Calculated properties

When ZrTiMo2S8 (P-6m2) is calculated with HSE06+D3(BJ) (remark: doubtful: it includes the strain energy of another functional's geometry), the formation energy is -1.2 eV/atom. We ran r²SCAN on C15 ZrCr2 (Fd-3m) (+3% biaxial strain in the (111) plane) and found that its near-Fermi-level density of states (DOS, window half-width ≈ 0.2 eV) is 0.627 states/eV per atom, its ΔE vs. the undeformed cell is 18.39 meV per atom and its average in-plane normal stress (+ tensile, − compressive) is 6.494 GPa.